Calculated properties

Within PBEsol, a neutral americium vacancy (V_Am) in fluorite-type AmO₂ (24 atoms per supercell) is found to have a mean radial shift ⟨Δr⟩ of the defect's first neighbours (negative if inward) of 0.257 angstrom and a maximum displacement of a host atom from its unrelaxed position of 0.257 angstrom.
Within r2SCAN, a neutral vanadium vacancy (Vac_V) (site 1 of 2) in C₅NbTa₂V₂ in R3m (40 atoms per supercell) is found to have a mean radial shift ⟨Δr⟩ of the defect's first neighbours (negative if inward) of 0.037 angstrom and a maximum displacement of a host atom from its unrelaxed position of 0.134 angstrom.
Within r2SCAN, a neutral aluminum-on-cobalt antisite (Al_Co) in Al₂CoTa in P4/mmm (32 atoms per supercell) is found to have a mean radial shift ⟨Δr⟩ of the defect's first neighbours (negative if inward) of 0.103 angstrom and a maximum displacement of a host atom from its unrelaxed position of 0.103 angstrom.
Within r2SCAN, a neutral carbon vacancy (V_C) in CGe₂Si₃ in Cm (36 atoms per supercell) is found to have a mean radial shift ⟨Δr⟩ of the defect's first neighbours (negative if inward) of -0.154 angstrom and a maximum displacement of a host atom from its unrelaxed position of 0.858 angstrom.
Within r2SCAN, a neutral W vacancy in WMoRh2Co4 in Amm2 (32-atom cell) is found to have a mean radial shift ⟨Δr⟩ of the defect's first neighbours (negative if inward) of -0.027 angstrom and a maximum displacement of a host atom from its unrelaxed position of 0.066 angstrom.
A neutral titanium vacancy (V_Ti) in C₂TiZr₂ in C2/m (30 atoms per supercell) was studied in r2SCAN, where its mean radial shift ⟨Δr⟩ of the defect's first neighbours (negative if inward) equals 0.127 angstrom and its maximum displacement of a host atom from its unrelaxed position equals 0.164 angstrom.
A neutral copper vacancy (V_Cu) (9-fold site) in Cu₃Sr₅ in Fmmm (32 atoms per supercell) was studied in r2SCAN, where its mean radial shift ⟨Δr⟩ of the defect's first neighbours (negative if inward) equals 0.189 angstrom and its maximum displacement of a host atom from its unrelaxed position equals 0.189 angstrom.
Within r2SCAN, a neutral niobium vacancy (V_Nb) (site 1 of 3) in Nb₅P₈Ta₃ in P1 (32 atoms per supercell) is found to have a mean radial shift ⟨Δr⟩ of the defect's first neighbours (negative if inward) of -0.011 angstrom and a maximum displacement of a host atom from its unrelaxed position of 0.081 angstrom.
Within r2SCAN, a neutral tin vacancy (V_Sn) (site 2 of 2) in MoPd₁₂Sn₃ in P4/mmm (32 atoms per supercell) is found to have a mean radial shift ⟨Δr⟩ of the defect's first neighbours (negative if inward) of -0.025 angstrom and a maximum displacement of a host atom from its unrelaxed position of 0.142 angstrom.
Within r2SCAN, a neutral O vacancy (site 1 of 6) in Mg2CuTeO6 in P1 (30-atom cell) is found to have a mean radial shift ⟨Δr⟩ of the defect's first neighbours (negative if inward) of 0.142 angstrom and a maximum displacement of a host atom from its unrelaxed position of 0.438 angstrom.
Within r2SCAN, a neutral copper-on-aluminum antisite (Cu_Al) in Heusler AlCu₂Hf in Fm3̄m (32 atoms per supercell) is found to have a mean radial shift ⟨Δr⟩ of the defect's first neighbours (negative if inward) of 0.000 angstrom and a maximum displacement of a host atom from its unrelaxed position of 0.020 angstrom.
Within PBEsol, a neutral chromium vacancy (Vac_Cr) (site 1 of 2) in Cr₂MoO₆V in R3 (40 atoms per supercell) is found to have a mean radial shift ⟨Δr⟩ of the defect's first neighbours (negative if inward) of 0.078 angstrom and a maximum displacement of a host atom from its unrelaxed position of 0.185 angstrom.
A neutral germanium vacancy (V_Ge) (site 4 of 7) in Ge₇Si₆Sn in Cm (42 atoms per supercell) was studied in r2SCAN, where its mean radial shift ⟨Δr⟩ of the defect's first neighbours (negative if inward) equals -0.483 angstrom and its maximum displacement of a host atom from its unrelaxed position equals 1.965 angstrom.
Within r2SCAN, a neutral Ni vacancy in CoFeNiO4 in Imma (28-atom cell) is found to have a mean radial shift ⟨Δr⟩ of the defect's first neighbours (negative if inward) of 0.087 angstrom and a maximum displacement of a host atom from its unrelaxed position of 0.131 angstrom.
A neutral oxygen vacancy (V_O) (4-fold site) in KO₃Tc in P2₁/m (30 atoms per supercell) was studied in r2SCAN, where its mean radial shift ⟨Δr⟩ of the defect's first neighbours (negative if inward) equals -0.248 angstrom and its maximum displacement of a host atom from its unrelaxed position equals 1.279 angstrom.
A neutral Cs vacancy in CsAu3S2 in P-3m1 (36-atom cell) was studied in r2SCAN, where its mean radial shift ⟨Δr⟩ of the defect's first neighbours (negative if inward) equals 0.025 angstrom and its maximum displacement of a host atom from its unrelaxed position equals 0.059 angstrom.
A neutral S vacancy (site 2 of 5) in HfTi4S10 in P-3m1 (60-atom cell) was studied in r²SCAN+D3(BJ), where its mean radial shift ⟨Δr⟩ of the defect's first neighbours (negative if inward) equals 0.217 angstrom and its maximum displacement of a host atom from its unrelaxed position equals 0.222 angstrom.
A neutral copper-on-yttrium antisite (Cu_Y) in CuSiY in P6̄m2 (36 atoms per supercell) was studied in r2SCAN, where its mean radial shift ⟨Δr⟩ of the defect's first neighbours (negative if inward) equals -0.042 angstrom and its maximum displacement of a host atom from its unrelaxed position equals 0.100 angstrom.
A neutral N vacancy in SrCaNI in P-6m2 (32-atom cell) was studied in r2SCAN, where its mean radial shift ⟨Δr⟩ of the defect's first neighbours (negative if inward) equals 0.181 angstrom and its maximum displacement of a host atom from its unrelaxed position equals 0.196 angstrom.
Within r2SCAN, a neutral sulfur vacancy (V_S) in C₂InSZr₄ in P6̄m2 (32 atoms per supercell) is found to have a mean radial shift ⟨Δr⟩ of the defect's first neighbours (negative if inward) of -0.002 angstrom and a maximum displacement of a host atom from its unrelaxed position of 0.033 angstrom.
Within r²SCAN+rVV10, a neutral W vacancy (site 1 of 2) in W2MoVSe8 in Pmm2 (24-atom cell) is found to have a mean radial shift ⟨Δr⟩ of the defect's first neighbours (negative if inward) of 0.007 angstrom and a maximum displacement of a host atom from its unrelaxed position of 0.090 angstrom.
Within r2SCAN, a neutral Mg vacancy in MgPt4PdSb in P4/mmm (28-atom cell) is found to have a mean radial shift ⟨Δr⟩ of the defect's first neighbours (negative if inward) of -0.042 angstrom and a maximum displacement of a host atom from its unrelaxed position of 0.056 angstrom.
A neutral As vacancy (site 5 of 6) in InAl7As8 in Pmm2 (32-atom cell) was studied in r2SCAN, where its mean radial shift ⟨Δr⟩ of the defect's first neighbours (negative if inward) equals -0.137 angstrom and its maximum displacement of a host atom from its unrelaxed position equals 0.152 angstrom.
Within r2SCAN, a neutral Mg vacancy (next to 1 In and 11 Mg) in Mg8In in I4/mmm (27-atom cell) is found to have a mean radial shift ⟨Δr⟩ of the defect's first neighbours (negative if inward) of -0.019 angstrom and a maximum displacement of a host atom from its unrelaxed position of 0.059 angstrom.